Computed values

Si at the Zn position in tetragonal ZnV2O4 (1 in 4) was studied in r2SCAN meta-GGA (remark: not the ground state; doubtful), where its substitution energy E_sub equals -1.54 eV. Within HSE06 hybrid DFT, the cubic UIr3(111) surface (space group Pm-3m) (9.2 Å film) is found to have a density of electronic states g(E) within roughly 0.2 eV on either side of the Fermi level of 0.719 states/eV per atom. Within HISS, the tetragonal Sr3Mg2(110) surface (space group P4/mmm) (11.8 Å film) is found to have a density of electronic states g(E) within roughly 0.2 eV on either side of the Fermi level of 0.898 states/eV per atom. Within r2SCAN meta-GGA, Bi at the Al position in C54 RuAl2 (1 in 16) is found to have a lattice constant a of 4.765 Å, a lattice parameter b of 8.108 Å, a c-axis length of 8.888 Å, a ⟨d⟩ from the doped site to its 10 NNs of 2.781 Å and a volume change per atom of 4.101 %. Within DFT-LDA, the orthorhombic TiAl2(010) surface (space group Pmmn) (9.4 Å film) (remark: doubtful: it includes the strain energy of another functional's geometry) is found to have a surface formation energy of 1.81 J/m2. Within r2SCAN meta-GGA, Rb2SrCdAs2 (space group P-4m2) is found to have a lattice constant a of 4.960 Å and a c-axis length of 8.208 Å. A neutral Ni monovacancy in hexagonal Ni3AgIn2 (space group P-6m2) (36-atom cell, from the pure elements) was studied in HSE06 hybrid DFT (remark: doubtful: it includes the strain energy of another functional's geometry), where its energy of formation equals 0.81 eV. Ta at the Mo position in alpha-MoB2 (space group P6/mmm) (1 in 8) was studied in DFT-LDA, where its density of electronic states g(E) within roughly 0.4 eV on either side of the Fermi level equals 0.475 states/eV per atom. monoclinic Co2PdAu5Ni6 (space group C2) was studied in PET-OMat-S (machine-learned potential), where its formation energy per atom equals 0.09 eV/atom. Cu2CdGeSTe3 (space group Cm) was studied in HSE06 hybrid DFT, where its calculated electronic band gap equals 0.88 eV. Within r2SCAN meta-GGA, rhombohedral Ti3Mo3Al2 (space group R32) is found to have a lattice constant a of 7.102 Å and a c-axis length of 8.625 Å. Within HSE06 hybrid DFT, Si at the O position (3-fold site) in wolframite-type ZnWO4 (1 in 16) is found to have a lattice constant a of 4.630 Å, a lattice parameter b of 5.883 Å, a c-axis length of 5.150 Å, a ⟨d⟩ from the doped site to its 3 NNs of 2.187 Å and a volume change per atom of 5.712 %.